Q: What does LAK on r²SCAN geometries give for hexagonal AlN (P63mc) with C substituting for 6.25% of the Al atoms (3.0×10²¹ cm⁻³) (q = 0 dopants in a periodic supercell, undoped-host r2SCAN lattice parameters, site symmetry Cs, scalar-relativistic) (remark: not checked against measurements)?
A: The mean energy of the minority-spin C p level in the conduction band (above the valence band edge) is 5.58 eV, the bottom of the minority-spin C p level in the conduction band (above the valence band edge) is 5.25 eV, the top of the minority-spin C p level in the conduction band (above the valence band edge) is 5.79 eV, the filling of the minority-spin C p level in the conduction band is 0.0 % and the share on C of the minority-spin C p level in the conduction band is 45 %.